- CoGe2Pt3Si2 (Pm, #6): r2SCAN density of states within about 0.2 eV of the Fermi energy 0.281 states/eV per atom